First-principles data

According to LDA on r2SCAN+rVV10 geometries, a zero-bias MIM junction of FE ZrO₂(111) (Pca2_1) with Ru(0001) on both sides (6 cation planes thick, hcp Ru strained to fit the film, abrupt single-domain model, polarization counted from cubic fluorite, with 1/2 H added for each outermost cation at its top interface, at the bottom electrode) (remark: the same calculation in r2SCAN+rVV10 missed its lab check; includes any change in the interface's bonding) has a Φn(P away from electrode) − Φn(P toward electrode) of -0.20 eV.